[PBEsol at r2SCAN's lattice] quartz (SiO2) [P3221], F atom occupying an O lattice site paired with a C atom occupying a Si lattice site, charge 0, C1 symmetry, local vibrational mode: the 2nd highest of 4, mainly a stretch of Si-F, in a phonon gap (remark: its lab check passed, but had no case like this): harmonic wavenumber = 924 cm-1
[HSE06 at r2SCAN's lattice] c-Si, interstitial C paired with substitutional Ga, charge -1, Cs symmetry, local vibrational mode: the highest of 3: harmonic wavenumber (64-site cell, one k-point) = 1099 cm-1
[PBEsol] clean Ru(0001), band of the skeletal bend at N bonded to two C and two Ru (mixed with the antisymmetric Ru-N stretch of N bonded to two C and two Ru; one mode per cell) at the reacting site after the step Hf(NMe2)4 → Hf(NMe2)3* + NMe2*, 1.0 nm² cell (remark: such values missed their lab check in r2SCAN+rVV10; the product may have lower forms): harmonic wavenumber = 403 cm-1
[r2SCAN] α-Al2O3 [R-3c], interstitial H paired with a Hf atom occupying an Al lattice site, charge -2, C1 symmetry, local vibrational mode: the 3rd highest of 3, a bend or wag of H across its bonds to Al and Hf: harmonic wavenumber = 1110 cm-1